Calculated properties

[TASK] an O vacancy near the interface of amorphous HfO2 on amorphous Al2O3, 3.0 Å into the amorphous Al2O3 from interface 1, at a site bonded to 3 Al (remark: one site in one model; a metastable level in HSE06; not converged with the cell's size; a lower structure may be missing; the same calculation in HSE06 missed its lab check): transition level above valence band of amorphous HfO2 (+2/+1) = 4.37 eV
[r²SCAN] an O vacancy with added 2 H near the interface of amorphous HfO2 on amorphous SiO2, 2.7 Å into the amorphous HfO2 from interface 1 (remark: one site in one model; a metastable level in HSE06; the glass itself may hold the carrier; the same calculation in HSE06 missed its lab check): transition level above valence band of amorphous HfO2 (+2/+1) = 3.88 eV, transition level above valence band of amorphous HfO2 (0/-1) = 4.29 eV, transition level above valence band of amorphous HfO2 (-1/-2) = 3.85 eV